First-principles data

wurtzite gallium nitride, interstitial cobalt atom, charge +1, spin 1, about C3v symmetry, nucleus: Co with 6 N at 2.13 to 2.41 Å and 6 Ga at 2.26 to 2.56 Å, part of the defect and with the most spin / r²SCAN on HSE06 geometries (remark: not checked against measurements) / ⁵⁹Co nuclear quadrupole coupling constant: -8.52 MHz